gas-phase insertion Ti(CH3)2Cp2 + SiF2 → Ti(SiF2CH3)(CH3)Cp2 | ωB97X-D3(BJ) | d(Ti–C) of the broken bond in the product: 3.81 Å | BO_Mayer(Ti–C) of the broken bond in the product: 0.02 | new Ti–Si bond length in the product: 2.46 Å | MBO of the newly formed Ti–Si bond in the product: 0.81 | new Si–C bond length in the product: 1.87 Å | MBO of the newly formed Si–C bond in the product: 1.14
a Si dangling bond (backed by two Si and one O) with As in place of the Si near the interface of HfO2 on Si(001), 0.5 Å into the Si from interface 1, the upper (001) face of Si against HfO2 | HISS (remark: one site in one model; a metastable level in HSE06; the same calculation in HSE06 missed its lab check) | 0/-1 trap level above the silicon valence band edge: 1.14 eV | -1/-2 trap level above the silicon valence band edge: 1.21 eV
non-crystalline In–Ga–Zn oxide with [In]:[Ga]:[Zn] = 1:2:1, O atom (bonded to 1 In, 2 Ga and 1 Zn; to 2 Ga and 1 Zn without the defect; 2.78 Å from the defect) at an O vacancy holding one H (charge +1; as H on metal; the missing O was bonded to 1 In and 2 Ga; nearest metals Ga at 1.9 Å, In at 2.1 Å, Ga at 2.4 Å, Zn at 2.8 Å and In at 3.6 Å) | LAK on r²SCAN geometries (remark: such values missed their lab check; a learned potential made the glass) | nuclear quadrupole coupling constant C_Q of ¹⁷O: 2.10 MHz
amorphous SrTiO3, reaction Ti-O + H2 → Ti-H + H-O of one molecule with one Ti-O bond, mean over 3 typical bonds | r²SCAN+rVV10 (remark: barely checked against measurements; a learned potential made the glass; probably about 0.2 eV too low, to judge by coupled cluster on molecules; the search is unsure in glasses with a metal; reducing the cations instead may be far more favourable; at some sites the attacked bond doesn't fully break) | E_TS (vs. free gas + empty glass): 1.70 eV
cubic Mo3Si [Pm-3n, no. 223], Ti in an interstitial position | RPBE on r²SCAN geometries (remark: not checked against measurements; it pushes an atom of Mo off its site) | dissolution energy of Ti, referenced to bulk Ti: 6.06 eV
non-crystalline In–Ga–Zn oxide with [In]:[Ga]:[Zn] = 5:1:6, O atom (bonded to 3 In and 1 Zn; 2.44 Å from the defect) at an O vacancy (charge 0; the missing O was bonded to 3 In and 1 Zn; nearest metals Zn at 1.6 Å, In at 2.1 Å, In at 2.3 Å, In at 2.8 Å and In at 2.9 Å) | HSE06 on r²SCAN geometries (remark: such values missed their lab check; a learned potential made the glass) | nuclear quadrupole coupling constant C_Q of ¹⁷O: 2.88 MHz
baddeleyite (ZrO2), Hf on the Zr site paired with Nb on the Zr site, charge +1, atom: Nb with 7 O at 1.92 to 2.28 Å, part of the defect | PBEsol ΔSCF on r²SCAN geometries (remark: such values missed their lab check, which had only other elements) | Nb 3d BE shift referenced to the niobium-on-zirconium defect with charge +1: -0.01 eV
H interstitial in an amorphous In-Hf mixed oxide (In:Hf = 5:1 by moles of metal), 155-atom cell, configuration 4, Fermi energy at the conduction band edge, ½H2 reference | HISS (remark: a learned potential made the glass; the activation energy is too high, to judge by measurements on In-Ga-Zn oxides) | E_f + E_m (lowest formation energy, long-range migration barrier), q = +1: 0.60 eV